DFT results

r2SCAN meta-GGA run on O vacancy complexed with 2 H near the Al2O3/As-terminated GaAs(001) heterointerface, 1.8 Å into the amorphous Al2O3 from interface 1, the upper As-terminated (001) face of GaAs against Al2O3 (remark: one site in one model; not checked against measurements) finished: EB (positive = exothermic binding) from 2 atomic H, same charge 0 on both sides of the reaction = 5.08 eV, Eb(2 H), free-atom reference, positive if bound, EF at EV(GaAs) = 5.08 eV, Eb relative to 2 isolated H atoms (Eb > 0 if bound), EF at midgap of GaAs = 5.08 eV, binding energy relative to 2 free H atoms (positive if bound), Fermi level at the CBM of GaAs = 5.08 eV
r2SCAN meta-GGA run on O vacancy with 2 added H atoms near the amorphous SiO2/amorphous InGaZnO4 interface, 5.6 Å into the amorphous SiO2 from interface 1 (remark: one site in one model; includes a wider rearrangement of the stack; an unsure charge correction; not checked against measurements) finished: EB (positive = exothermic binding) from 2 atomic H, same charge +2 on both sides of the reaction = 4.24 eV
HSE06 hybrid DFT run on O vacancy with added 2 H near the interface of SiO2 on Si(001) (model 2), 5.2 Å into the amorphous SiO2 from interface 1 (remark: one site in one model; not checked against measurements) finished: EB (positive = exothermic binding) from 2 atomic H, same charge 0 on both sides of the reaction = 5.93 eV, Eb relative to 2 isolated H atoms (Eb > 0 if bound), EF at the valence band maximum of Si = 5.93 eV, energy released on binding 2 free H atoms, EF at mid-gap of Si = 5.93 eV, energy released on binding 2 free H atoms, EF = E_CBM of Si = 5.93 eV
HISS run on V_O + 2H defect close to the β-Ga2O3(-201)/amorphous Al2O3 interface, 3.1 Å into the amorphous Al2O3 from interface 1 (remark: one site in one model; a lower structure may be missing; its depth differs with its charge; not checked against measurements) finished: EB (positive = exothermic binding) from 2 atomic H, same charge +2 on both sides of the reaction = 4.68 eV, binding energy (positive if bound) relative to 2 free H atoms (Fermi level at the CBM of β-Ga2O3) = 4.68 eV